First-principles data

The reaction O-H* + Ru(EtCp)2 → O-Ru(EtCp)* + EtCpH (Ru(EtCp)2 = bis(ethylcyclopentadienyl)ruthenium) at a full inhibitor layer of butylphosphonic acid (bound by BuPO3H2 + OH* → PC4H10O3* + H2O; 5.4 per nm²), less one molecule per cell, on amorphous Al<sub>2</sub>O<sub>3</sub> with 7.2 OH per 100 Å² of surface (lateral cell area 1.11 nm², under 10 Pa of gas) was studied in transition-state theory on r²SCAN+rVV10 (remark: not checked against measurements; a structure isn't fully relaxed; from a constrained structure, not a true saddle; one patch of a glass that a learned potential made; the reference layer relaxed to a lower form; the slab has a lower form; with estimated vibrations), where its log10 of the prefactor of the reaction from the adsorbed state in s⁻¹ (250 °C) equals 11.9 and its log10 of the rate constant of the reaction from the adsorbed state in s⁻¹ (250 °C) equals -46.6.

gaseous SiI(OMe)2 (name: iododimethoxosilicon) was studied in CCSD(T)//ωB97X-D3(BJ) (remark: not checked against measurements), where its vertical ionization energy equals 7.75 eV, its adiabatic ionization energy equals 6.48 eV, its vertical electron affinity equals 1.26 eV, its adiabatic electron affinity equals 2.40 eV and its anion vertical detachment energy equals 3.14 eV.

Within HSE06 on r²SCAN geometries, an O atom (bonded to 3 Ga at 1.86 to 1.94 Å) (the 2nd highest in coupling of 3 such) in amorphous-phase Ga<sub>2</sub>O<sub>3</sub> (quenched structure 2, no defects) (remark: such values missed their lab check; a learned potential made the glass) is found to have a quadrupole coupling C_Q of ¹⁷O of 5.93 MHz.

Within PBE0-D3(BJ)//ωB97X-D3(BJ), the gas-phase dissociative electron attachment e⁻ + ZnMe(OH) → Zn(OH)⁻ + CH3 (remark: not checked against measurements) is found to have a thermochemical threshold energy at 0 K of 1.66 eV.